First-principles data

rutile TiO2 (P42/mnm), Rh on Ti's site, charge +1, spin 1, about Cs symmetry, nucleus: Ti with 6 O at 1.92 to 2.04 Å, 2.99 Å from the atom with the most spin, mean of 2 alike; DD-PBE0 on HSE06 geometries (remark: hardly checked against measurements for such a metal); isotropic part of the ⁴⁷Ti hyperfine tensor: 0.52 MHz; axial component of the ⁴⁷Ti hyperfine tensor, (A∥ − a_iso)/2: -0.14 MHz